HfTa₃N₆ (P2₁/m, No. 11) / r2SCAN+rVV10 / work of adhesion to Cu(001) (r2SCAN+rVV10) 1.51 J m⁻²